r²SCAN shifted to the HSE06 gap predicts that monoclinic K₂NaSnF₈ [P2/m] has a principal refractive index at 589 nm (38° from a) of 1.35, a refractive index n along [010] at λ = 589 nm of 1.36 and a refractive index n for 589 nm light polarised at 37° to the c axis of 1.47.
DFT (r2SCAN) predicts that Pb6B10O21 [P-1] has a single-crystal elastic constant C11 of 122 GPa, a single-crystal elastic constant C12 of 39.0 GPa, a single-crystal elastic constant C13 of 20.0 GPa, a single-crystal elastic constant C22 of 106 GPa, a single-crystal elastic constant C23 of 33.9 GPa and a single-crystal elastic constant C33 of 60.5 GPa.
r²SCAN+SOC predicts that monoclinic RbTaOI₄ [C2] has a SOC-induced valence-band spin splitting of 42 meV, a coefficient α of the SOC-induced valence-band spin splitting of 0.48 eV Å, a conduction-band spin splitting of 27 meV and a conduction-band spin-splitting coefficient α of 0.17 eV Å.
DFT (r2SCAN) gives tetragonal FeNi₂Pt₉ [P4/mmm] a D(EF) with spin-orbit interaction of 1.16 per eV per atom and a cohesive energy per atom with spin-orbit coupling (SOC) of 5.15 eV per atom.
DFT (r2SCAN) predicts that orthorhombic Ce₃B₂N₄ [Immm] has an absorption cross section per particle volume (C_abs/V) for a small sphere immersed in water, 400 to 700 nm of 17 μm²/μm³ and an absorption cross section per particle volume (C_abs/V) for a small sphere immersed in water, 700 to 1350 nm of 9.7 μm²/μm³.
DFT (r2SCAN) predicts that inverse Heusler Mn2RhGa [F-43m] has a total magnetic moment per atom of 0.2 μB/atom.
DFT (r2SCAN) gives monoclinic La₂CuGe [P2₁/m] an ωp of 1.70 eV, an rms Fermi velocity ⟨v_F²⟩^(1/2) of 1.94 ×10⁵ m/s, a ρ0 × λ of 36.6 ×10⁻¹⁶ Ω m², an ωp,min of 1.26 eV, a max. plasma freq. of 1.98 eV and a product of bulk resistivity and mean free path (ρ0λ) along the optimal axis of 28.7 ×10⁻¹⁶ Ω m².
DFT (r2SCAN) predicts that cubic RuSn [Pm-3m] (remark: metallic, and in good metals electrons carry most of the heat) has a Pugh's ductility index (B/G) of 2.76, a P-wave velocity VP of 5.08 km s⁻¹, a shear-wave speed cs of 2.51 km s⁻¹, an average sound velocity of 2.82 km s⁻¹, a Debye characteristic temperature of 329 K and an amorphous limit of the lattice thermal conductivity of 0.87 W/m-K.
r²SCAN+rVV10 predicts that rhombohedral K₄LaAc₃Se₈ [R-3m] has a La-site Vzz of 3.47 ×10²¹ V/m², an EFG asymmetry parameter η at the La site of 0.00, a La quadrupolar coupling constant CQ (absolute value) of 17.3 MHz, a highest NQR transition frequency for La of 3.70 MHz, an Ac-site Vzz of 10.0 ×10²¹ V/m² and an EFG asymmetry parameter η at the Ac site of 0.21.
DFT (r2SCAN) predicts that rhombohedral CdZn₃Al₈S₁₆ [R3m] has an energy separation between the two highest valence bands of 0.00 eV.
DFT (r2SCAN) gives SmNiSb2 [P4/nmm] a dNN(Ni–Sb) of 2.53 Å, a nearest-neighbour Sb–Sb distance of 3.09 Å and a dNN(Sm–Ni) of 3.19 Å.
DFT (r2SCAN) gives orthorhombic Y₂AgSn [Amm2] an ε″ (interband, 3 eV) of 7.8 and an ε″ (interband, 5 eV) of 9.6.
DFT (r2SCAN) gives tetragonal FePt₅Cu₂ [I4/mmm] an energy width ΔE of the hyperbolic window of 0.00 eV and an absorptive part ε2 of the interband dielectric function averaged from 800 to 2500 nm of 68.
r²SCAN+rVV10 shifted to the HSE06 gap predicts that triclinic C₁₂H₁₃N₅O₂S [P-1] has an energy at which direct absorption first reaches 1 per micrometre of 3.93 eV, a calculated onset–gap separation (E_onset − E_gap) of 0.01 eV, an energy at which direct absorption first reaches 10 per micrometre of 4.01 eV, a coefficient of direct absorption for 589 nm light of 0.00 per μm and an ideal solar cell efficiency η (thickness L = 0.5 μm, direct absorption) of 0.1 %.
DFT (r2SCAN) gives tetragonal La₂PdCu₃Sn₄ [P-4m2] a bare Drude plasma energy of 4.33 eV, a lowest bare plasma energy over all polarisations of 3.48 eV, a lowest-energy plasmon of 12.80 eV, a quasi-static Q_LSPR (−ε1/ε2) at 633 nm of 0.16, a solar-weighted absorptance of an optically thick sample of 41 % and a luminous transmittance T_lum for a 10 nm thin film of 28 %.
DFT (r2SCAN) predicts that orthorhombic FeNi₁₄Ir [Amm2] has a total magnetic moment per atom of 0.9 μB/atom.
DFT (r2SCAN) gives tetragonal SmMn₂Si₂ [I4/mmm] an absorption cross section per particle volume (C_abs/V) for a small sphere immersed in water, 400 to 700 nm of 12 μm²/μm³ and an absorption cross section per particle volume (C_abs/V) for a small sphere immersed in water, 700 to 1350 nm of 4.7 μm²/μm³.
r²SCAN+rVV10 gives orthorhombic Y₂MoTe₃O₁₂ [Pnma] an in-plane electron effective mass of 1.5 m0, an n-type DOS effective mass of 3.5 m0, a CB effective density of states at 300 K of 1.7e+20 cm^-3, an energy separation to the next conduction band of 0.00 eV, an effective mass of a hole (m*h) of 3.3 m0 and an in-plane mh* of 2.4 m0.
DFT (r2SCAN) gives KBaEuWO6 [F-43m] a dNN(W–O) of 1.92 Å, a dNN(Eu–O) of 2.29 Å, a dNN(Ba–O) of 2.98 Å and a dNN(K–O) of 2.98 Å.
hybrid DFT (HSE06) gives monoclinic FeZrCl₆ [C2/c] a calculated electronic band gap of 3.3 eV.
DFT (r2SCAN) gives SrFe2In9 [P6/mmm] a dNN(Fe–In) of 2.57 Å and a dNN(Sr–In) of 3.80 Å.
DFT (r2SCAN) gives Au3In2Sn2 [C2/m] an ε″ (interband, 0.5 eV) of 111, an ε″ (interband, 0.75 eV) of 87, an ε″ (interband, 1 eV) of 55, an ε″ (interband, 1.25 eV) of 42, an ε″ (interband, 1.5 eV) of 37 and an ε″ (interband, 2 eV) of 20.
DFT (r2SCAN) predicts that tetragonal Mg₂Zr₂Zn [I4/mmm] has an optical reflectivity R at 450 nm of 52 %, an optical reflectivity R at 550 nm of 54 %, an optical reflectivity R at 633 nm of 56 % and an optical reflectivity R at 650 nm of 57 %.
DFT (r2SCAN) gives orthorhombic Pt₃Cu₃Ga₂ [Pmmm] an ε″ (interband, 0.5 eV) of 55, an ε″ (interband, 0.75 eV) of 65, an ε″ (interband, 1 eV) of 43, an ε″ (interband, 1.25 eV) of 34, an ε″ (interband, 1.5 eV) of 27 and an ε″ (interband, 2 eV) of 20.